Simulation summary

crystal; symmetry; case; theory; remark; result
a-InGaZnO (In:Ga:Zn = 3:1:2); -; "O atom (of a hydroxyl; neighbours In at 2.15 Å (which has 6 O), In at 2.17 Å (6 O), Zn at 2.25 Å (5 O); H at 0.970 Å; 0.97 Å from the defect) at interstitial H (charge -1; as a hydroxyl; nearest metals In at 2.6 Å, In at 2.6 Å, Ga at 2.7 Å, Zn at 2.8 Å and In at 3.1 Å)"; HSE06 ΔSCF on r2SCAN geometries; "a learned potential made the glass; it may ionize in a larger cell; metals trap two of the electrons, and in HSE06 such forms are almost never as stable as charge +1; without the cell's charged background, about 0.2 eV higher per unit of positive charge"; O 1s core-level binding energy shift relative to the O average in the defect-free film 1.52 eV
SiO₂ film on the Si(001) substrate; -; "O atom (bonded to 2 Si at 1.62 to 1.63 Å with an angle of 128°; 2.9 Å from the defect's centre; 2.1 Å into the amorphous SiO2 from the interface) at an O dangling bond (backed by one Si) with F in place of the O (charge 0; 3.9 Å into the amorphous SiO2 from the interface) in a stack"; HSE06 ΔSCF; "atoms' shifts narrowly missed their lab check; one small model of the interface"; ΔBE(O 1s) vs. the interior mean of defect-free amorphous SiO₂ -0.53 eV
low-density non-crystalline InGaZnO₄ (mass density 4.75 g/cm³); -; "O atom (neighbours Zn at 1.90 Å (which has 4 O), Zn at 1.91 Å (3 O), In at 2.03 Å (6 O); 2.78 Å from the defect) at interstitial H (charge -1; as H on metal; nearest metals Zn at 1.7 Å, In at 1.9 Å, In at 3.4 Å, Zn at 3.5 Å and Ga at 3.5 Å)"; r2SCAN ΔSCF; "not checked against measurements; a learned potential made the glass; usually not the lowest form at this charge; includes a lasting rearrangement of the glass; without the cell's charged background, about 0.2 eV higher per unit of positive charge"; O 1s core-level binding energy shift relative to the O average in the defect-free film -1.26 eV
hydroxylated α-cristobalite SiO₂(101) (single silanols, 4.9 OH/nm²); -; "O atom (in C5H14InO; bonded to H, C and In; accepting an H bond from O, donating an H bond to O) of reacted InMe2(OiPr) (turned into C5H14InO (with H from the slab, on O)), surface concentration Γ = 0.61 nm⁻²"; PBEsol ΔSCF on r2SCAN+rVV10 geometries; "not checked against measurements; other products may be lower"; core-level O 1s binding-energy shift (relative to O bonded to C and In in gaseous InMe2(OiPr)) 2.96 eV
amorphous InZnO_x (In/Zn = 1/3); -; "O atom (of a hydroxyl; neighbours Zn at 1.95 Å (which has 4 O), In at 2.21 Å (6 O), In at 2.21 Å (5 O); H at 1.060 Å; 1.06 Å from the defect) at interstitial H (charge -1; as a hydroxyl; nearest metals Zn at 2.2 Å, In at 2.4 Å, Zn at 2.5 Å, In at 2.6 Å and Zn at 2.6 Å)"; HSE06 ΔSCF on r2SCAN geometries; "a learned potential made the glass; it may ionize in a larger cell; metals trap two of the electrons, and in HSE06 such forms are almost never as stable as charge +1; includes a lasting rearrangement of the glass; without the cell's charged background, about 0.2 eV higher per unit of positive charge"; O 1s core-level binding energy shift relative to the O average in the defect-free film 0.49 eV
a-InGaZnO (In:Ga:Zn = 5:1:3); -; "O atom (neighbours Ga at 1.83 Å (which has 4 O), Zn at 1.95 Å (4 O), In at 2.04 Å (6 O); 2.49 Å from the defect) at interstitial H (charge -1; as H on metal; nearest metals Zn at 1.6 Å, Zn at 1.7 Å, Zn at 2.9 Å, In at 2.9 Å and Ga at 3.0 Å)"; HSE06 ΔSCF on r2SCAN geometries; "not checked against measurements; a learned potential made the glass; usually not the lowest form at this charge; without the cell's charged background, about 0.2 eV higher per unit of positive charge"; O 1s core-level binding energy shift relative to the O average in the defect-free film -0.43 eV
a-HfO₂-coated a-SiO₂; -; "O atom (bonded to 2 Si at 1.63 to 1.64 Å with an angle of 132°; 6.9 Å from the defect's centre; 6.0 Å into the amorphous SiO2 from the interface) at interstitial H (charge -1; 3.0 Å into the amorphous SiO2 from the interface) in a stack"; r2SCAN ΔSCF on HSE06 geometries; "atoms' shifts narrowly missed their lab check; one small model of the interface; includes a wider rearrangement of the stack; includes this model's interface dipole"; ΔBE(O 1s) vs. the interior mean of defect-free amorphous HfO₂ 1.69 eV
α-Al₂O₃; -; complex formed by a N dopant on an O site and a vacancy on the O sublattice, charge +1, atom: O with 4 Al at 1.88 to 2.05 Å, 2.5 Å from the defect; r2SCAN ΔSCF; such values missed their lab check; "O 1s core-level shift (CLS) referenced to the ideal bulk crystal 0.61 eV; O 1s BE shift due to initial-state effects, relative to the perfect lattice 0.82 eV; final-state contribution to the O 1s core-level shift relative to the perfect crystal -0.21 eV"
a-InGaZnO (In:Ga:Zn = 3:1:1); -; "O atom (of a hydroxyl; neighbours Ga at 1.85 Å (which has 4 O), In at 2.10 Å (5 O); H at 0.997 Å; 1.0 Å from the defect) at interstitial H (charge -1; as a hydroxyl; nearest metals Ga at 2.5 Å, In at 2.7 Å, In at 3.0 Å, In at 3.0 Å and In at 3.3 Å)"; LAK ΔSCF on r2SCAN geometries; "a learned potential made the glass; it may ionize in a larger cell; metals trap two of the electrons, and in HSE06 such forms are almost never as stable as charge +1; includes a lasting rearrangement of the glass; without the cell's charged background, about 0.2 eV higher per unit of positive charge"; O 1s core-level binding energy shift relative to the O average in the defect-free film 1.80 eV
a-SiO₂-coated a-InGaZnO₄; -; "O atom (bonded to 1 Zn at 1.95 Å and 2 In at 2.01 to 2.08 Å; 5.7 Å into the amorphous InGaZnO4 from the interface) in a stack"; HSE06 ΔSCF; "atoms' shifts narrowly missed their lab check; one small model of the interface"; O 1s core-level shift with respect to the mean binding energy in the a-InGaZnO₄ interior -0.35 eV
monoclinic HfO₂; P2₁/c, no. 14; Al dopant on a Hf site, charge -1, atom: O with 1 Al at 2.07 Å and 3 Hf at 2.13 to 2.27 Å, 2.1 Å from the defect; r2SCAN ΔSCF; such values missed their lab check; "oxygen 1s core-electron binding energy minus its value at the same site in the defect-free lattice -0.49 eV; O 1s BE shift referenced to the mean over O sites in the pristine host -0.25 eV; O 1s BE shift due to initial-state effects, relative to the same lattice site in the pristine bulk -0.52 eV; screening contribution to the O 1s binding-energy shift with respect to the corresponding site in the pristine crystal 0.03 eV"
c-In₂O₃; -; complex formed by a Zr dopant on an In site and a vacancy on the In sublattice, charge -2, on the In site with 6 O at 2.18 Å and the In site with 6 O at 2.13 to 2.23 Å, atom: O with 3 In at 2.04 to 2.13 Å, 2.5 Å from the defect; r2SCAN ΔSCF; such values missed their lab check; "O 1s core-level shift (CLS) referenced to the ideal bulk crystal -1.50 eV; O 1s BE shift due to initial-state effects, relative to the perfect lattice -1.59 eV; final-state contribution to the O 1s core-level shift relative to the perfect crystal 0.09 eV"
hafnium zirconium oxide (HfZrO₄); Pc, no. 7; F dopant on an O site, polar orthorhombic phase, Hf and Zr in alternate (001) planes, charge -1, on the O site with 2 Zr at 2.03 to 2.16 Å and 1 Hf at 2.13 Å, atom: O with 2 Zr at 2.08 to 2.21 Å, 2 Hf at 2.10 to 2.61 Å, 1 F at 2.44 Å and 2 O at 2.49 to 2.57 Å, 2.4 Å from the defect; PBEsol ΔSCF on r2SCAN geometries; such values missed their lab check; "oxygen 1s core-electron binding energy minus its value at the same site in the defect-free lattice -0.14 eV; O 1s BE shift referenced to the mean over O sites in the pristine host -0.36 eV"
unpassivated germanium (100) in the p(2×2) tilted-dimer structure; -; "O atom (in ClMoO2; bonded to Mo, and to Ge of the surface) of the adsorbed product of the step MoO2Cl2 → MoO2Cl* + Cl*, surface concentration Γ = 0.78 nm⁻²"; HSE06 ΔSCF on r2SCAN+rVV10 geometries; "not checked against measurements; the product may have lower forms; less sure, as electrons probably drifted into a level that the hole pulls down"; O 1s core-level shift (CLS) from the line of O bound to Mo in gas-phase MoO₂Cl₂ -3.38 eV
a-InGaZnO (In:Ga:Zn = 1:3:2); -; "O atom (of a hydroxyl; neighbours Ga at 2.01 Å (which has 5 O), Zn at 2.14 Å (4 O), In at 2.33 Å (6 O); H at 0.985 Å; 0.98 Å from the defect) at interstitial H (charge +1; as a hydroxyl; nearest metals Ga at 2.5 Å, Zn at 2.7 Å, In at 2.8 Å, Ga at 3.4 Å and Ga at 3.4 Å)"; HSE06 ΔSCF on r2SCAN geometries; "a learned potential made the glass; without the cell's charged background, about 0.2 eV higher per unit of positive charge"; O 1s core-level binding energy shift relative to the O average in the defect-free film 1.98 eV
a-InGaZnO (In:Ga:Zn = 1:3:6); -; O atom (neighbours Ga at 1.79 Å (which has 4 O), Zn at 1.89 Å (4 O), Zn at 1.97 Å (5 O)), pristine, quenched model 2; HSE06 ΔSCF on r2SCAN geometries; "not checked against measurements; a learned potential made the glass"; O 1s core-level binding energy shift relative to the O average in the defect-free film -0.11 eV
TiN(001)/m-HfO₂(010)/TiN(001) stack with 3.7 extra O atoms per nm²; -; "O atom (bonded to 1 Nb at 1.80 Å and 1 Ti at 1.97 Å with an angle of 122°; bonded to the added Nb; 1.9 Å into the monoclinic HfO2(010) from the electrode's outer plane) at Nb on Hf's site (2.9 Å into the monoclinic HfO2(010) from the electrode's outer plane) in a stack"; r2SCAN ΔSCF; "atoms' shifts narrowly missed their lab check; one small model of the interface"; O 1s core-level shift relative to the same atom in the defect-free structure 0.47 eV
slab of orthorhombic Hf₀.₅Zr₀.₅O₂ between the (001) faces of two tungsten electrodes, with a further 6.0 O atoms per square nanometre; -; "O atom (bonded to 2 Zr at 2.02 to 2.04 Å and 1 W at 2.17 Å; 2.7 Å from the defect's centre; 2.1 Å into the orthorhombic Hf0.5Zr0.5O2 from the electrode's outer plane that the polarization points towards) at Cl on O's site (1.5 Å into the orthorhombic Hf0.5Zr0.5O2 from the electrode's outer plane that the polarization points towards) in a stack"; LAK ΔSCF on r2SCAN geometries; "atoms' shifts narrowly missed their lab check; one small model of the interface; the stack has a lower, rebuilt form; includes a wider rearrangement of the stack"; O 1s core-level shift relative to the same atom in the defect-free structure 0.44 eV
amorphous-phase Ga₂O₃; -; "O atom (of a hydroxyl; neighbours Ga at 1.93 Å (which has 5 O), Ga at 1.96 Å (5 O); H at 0.981 Å; 0.98 Å from the defect) at interstitial H (charge -1; as a hydroxyl; nearest metals Ga at 2.4 Å, Ga at 2.5 Å, Ga at 2.5 Å, Ga at 2.6 Å and Ga at 2.7 Å)"; HSE06 ΔSCF on r2SCAN geometries; "a learned potential made the glass; metals trap two of the electrons, and in HSE06 such forms are almost never as stable as charge +1; includes a lasting rearrangement of the glass; without the cell's charged background, about 0.2 eV higher per unit of positive charge"; O 1s core-level binding energy shift relative to the O average in the defect-free film 0.18 eV
Al2O3 on Si(001); -; "O atom (bonded to 1 Si at 1.69 Å and 2 Al at 1.83 to 1.90 Å; 1.0 Å into the amorphous Al2O3 from the interface) in a stack"; r2SCAN ΔSCF on HSE06 geometries; "atoms' shifts narrowly missed their lab check; one small model of the interface"; O 1s core-level shift with respect to the mean binding energy in the a-Al₂O₃ interior 0.76 eV
a-InGaZnO (In:Ga:Zn = 4:2:3); -; "O atom (neighbours Ga at 1.87 Å (which has 4 O), Zn at 2.04 Å (4 O), In at 2.19 Å (6 O), In at 2.23 Å (6 O); 2.38 Å from the defect) at interstitial H (charge -1; as H on metal; nearest metals In at 1.8 Å, Zn at 1.8 Å, Ga at 2.8 Å, In at 2.9 Å and Zn at 3.0 Å)"; LAK ΔSCF on r2SCAN geometries; "not checked against measurements; a learned potential made the glass; usually not the lowest form at this charge; without the cell's charged background, about 0.2 eV higher per unit of positive charge"; O 1s core-level binding energy shift relative to the O average in the defect-free film 0.16 eV
a-Al₂O₃-coated a-InGaZn₄O₇; -; "O atom (bonded to 4 Zn at 1.94 to 2.03 Å; 1.8 Å into the amorphous InGaZn4O7 from the interface) in a stack"; HSE06 ΔSCF; "atoms' shifts narrowly missed their lab check; one small model of the interface"; O 1s core-level shift with respect to the mean binding energy in the a-InGaZn₄O₇ interior 1.03 eV
Si; -; complex formed by a substitutional S dopant and interstitial O, charge +2, atom: O with 2 Si at 1.60 to 1.64 Å, part of the defect; HSE06 ΔSCF on r2SCAN geometries; "such values missed their lab check; one k-point can split like atoms by about 0.3 eV"; O 1s BE shift referenced to the O_i defect with charge 0 1.04 eV
monoclinic-phase HfO₂(001) capacitor with Ti₃AlC(001) electrodes; -; "O atom (bonded to 3 Hf at 1.99 to 2.12 Å; 3.0 Å from the defect's centre; 4.3 Å into the monoclinic HfO2(001) from the electrode's outer plane) at Al on Hf's site (2.8 Å into the monoclinic HfO2(001) from the electrode's outer plane) in a stack"; PBEsol ΔSCF on r2SCAN geometries; "atoms' shifts narrowly missed their lab check; one small model of the interface; the stack's own moments are left out; the shift's zero is unsure by a few tenths of an eV"; "ΔBE(O 1s) vs. the defect-free m-HfO₂(001) mean at 3–5.5 Å from the metal -0.43 eV; frozen-orbital (initial-state) contribution to the O 1s BE shift relative to the mean line of defect-free monoclinic HfO₂(001) at 3–5.5 Å from the metal -0.50 eV; final-state part of the O 1s CLS vs. the mean line in pristine m-HfO₂(001) at 3–5.5 Å from the metal 0.07 eV"